First-principles data

Within ωB97M-V//ωB97X-D3(BJ), the gas-phase dissociation TaMe3⁻ → TaMe2⁻ + CH3 (remark: not checked against measurements; a ground state's spin is unsure) is found to have a dissociation energy D_0 of 2.88 eV.

Si_Hf-O_i in monoclinic hafnium oxide (most stable geometry for each charge state) was studied in HSE06 (remark: not checked against measurements), where its lowest principal elastic dipole moment at charge 0 (positive sign: defect expands the lattice) equals -1.0 eV, its intermediate principal elastic dipole component, charge 0 (sign convention: positive = expansive) equals 8.9 eV and its largest principal value of the elastic dipole tensor in charge state 0 (positive for lattice expansion) equals 12.0 eV.

Within r2SCAN + T-matrix and Boltzmann transport, N_O in β-gallium oxide (threefold-coordinated O site with two tetrahedral Ga neighbors, +1 charge state, N displaced off-site, free-carrier scattering neglected, defect concentration 1×10²⁰ cm⁻³, lattice parameters b < c < a) (remark: this method missed its lab check on dopants that give free carriers; the defect's scattering is probably a little low) is found to have a κ_ph (∥ a, 300 K) of 13.2 W/m·K, a κ_ph (∥ b, T = 300 K) of 20.4 W/m·K and a phonon thermal conductivity normal to the (001) plane at 300 K of 16.7 W/m·K.

SrPt2As2 (P21/c) (r2SCAN-optimized geometry with lattice parameters b < c < a) was studied in r2SCAN + spin-orbit coupling, where its resistivity × mean free path (constant MFP, based on direction-averaged conductivity) equals 25.2 ×10⁻¹⁶ Ω m².

Within RPBE//r2SCAN+rVV10, the etch step (*O)2Si(OH)2 + H2O(g) + H2O(g) → (*O)Si(OH)3 + *OH + H2O(g) (H2O breaking the Si-O back bond, with a second H2O as the proton's relay) on α-quartz SiO2(0001) with 9.7 geminal silanols per nm² (1.44 nm² cell) (remark: not checked against measurements) is found to have a simultaneous adsorption energy of both reactant molecules (below zero when bound) of -0.42 eV, a ΔE (separated reactants → separated products) of 1.34 eV, a reaction energy from separated reactants to separated products at the most favorable site found of 0.50 eV and a final-state energy relative to the separated reactants (products still adsorbed) of 1.21 eV.

Within optB88-vdW//rev-vdW-DF2, SiFI2* → SiFI* + I* on C49 TiSi2(021) (Si-terminated, a < c < b setting) (remark: the same calculation in rev-vdW-DF2 missed its lab check; no saddle, as the path falls straight to the products) is found to have a proposed-path barrier height above the adsorbed initial state of 0.12 eV.

1/2[1-10](111) slip in zinc sulfide (F-43m) (shuffle set, p = 2×10²⁰ cm⁻³) was studied in LDA on r2SCAN geometries (remark: not checked against measurements), where its unstable stacking fault energy γ_usf with in-plane relaxation also allowed equals 868 mJ/m².

CHNH2* dissociation into NH2* + CH* on the silicon-terminated (210) surface of TiSi (b < c < a setting) was studied in harmonic transition-state theory on optB88-vdW//rev-vdW-DF2 (remark: the same calculation in rev-vdW-DF2 missed its lab check on barriers), where its lg(k_fwd/s⁻¹) at 200 °C equals 3.4, its lg(k_fwd/s⁻¹) at 300 °C equals 5.2, its lg(k_fwd/s⁻¹) at 400 °C equals 6.5 and its lg(k_rev/s⁻¹) at 300 °C, site-normalised, unit coverages equals 2.7.